Formula	System	Functional	Remark	Reaction energy (each species adsorbed separately) [eV]
the reaction SiHBr* → SiH* + Br* on Si-terminated HfSi(210) (axes b < c < a)	-	optB88-vdW//rev-vdW-DF2	not checked against measurements	-0.19
elementary step CH$_2$CH* + O* → C$_2$H$_2$* + OH* on Ir(100)	-	r2SCAN+rVV10//rev-vdW-DF2	not checked against measurements	-0.84
reaction tmm* → CH2C(CH)CH2* + H* on Al-terminated Ni2Al3(10-11)	tmm: trimethylenemethane	optB88-vdW//rev-vdW-DF2	not checked against measurements	0.28
HCOOH(ads) → COOH(ads) + H(ads) on Ru(10-15) with 1.2 nm⁻² of preadsorbed 2,4-dimethylpentadienyl	1.69 nm² cell, dmpd: 2,4-dimethylpentadienyl	r2SCAN+rVV10//rev-vdW-DF2	not checked against measurements	-0.62